First-principles data

bare Ru(0001) versus amorphous Ta2O5 with 4.7 OH per nm², initial uptake of (1,3-cyclohexadiene)(p-cymene)ruthenium with no inhibitor, precursor at 10 Pa by transition-state theory on optB88-vdW//r2SCAN+rVV10 (no better than guessing on published processes) (remark: r2SCAN+rVV10 missed its lab check on sticking probabilities; first steps on ideal surfaces, not a film's selectivity; one patch of a glass that a learned potential made; the limits are for a further step that takes 1 s or no time; the slab has a lower form; this approach missed its lab check on selectivity; uptake on Ru(0001) may be too high; uptake on Ta2O5 may be too low) => lower limit of log10 of the uptake rate on Ru(0001) over that on Ta2O5 (150 °C) 0.0, lower limit of log10 of the uptake rate on Ru(0001) over that on Ta2O5 (250 °C) 0.6, lower limit of log10 of the uptake rate on Ru(0001) over that on Ta2O5 (350 °C) 1.6, upper limit of log10 of the uptake rate on Ru(0001) over that on Ta2O5 (150 °C) 6.2, upper limit of log10 of the uptake rate on Ru(0001) over that on Ta2O5 (250 °C) 9.0, upper limit of log10 of the uptake rate on Ru(0001) over that on Ta2O5 (350 °C) 10.9